Crystal	Method	per-defect segregation energy [eV]	Excess volume Vex [Å]
Cu Σ9(114) GB with interstitial S at site 1	PET-MAD (a learned potential)	0.0730	0.845